DFT results

Si$_{4}$O$_{5}$N$_{2}$/Si(001), Si atom (bonded to 1 H at 1.47 Å, 2 O at 1.64 to 1.68 Å and 1 N at 1.76 Å; bonded to the added H; 1.7 Å into the amorphous Si4O5N2 from the interface) at an O vacancy with added H (charge 0; spin moment 1 μB; 0.3 Å into the amorphous Si4O5N2 from the interface) in a stack | PBEsol ΔSCF on HSE06 geometries (remark: atoms' shifts narrowly missed their lab check; one small model of the interface; the frozen core made Si's shifts 12% too large in test molecules; includes this model's interface dipole) | Si 2p core-level shift in the initial-state approximation, relative to the average for atoms inside the silicon in the absence of the defect 1.62 eV | Si 2p final-state shift, referenced to the mean peak position in the interior of the pristine Si 1.39 eV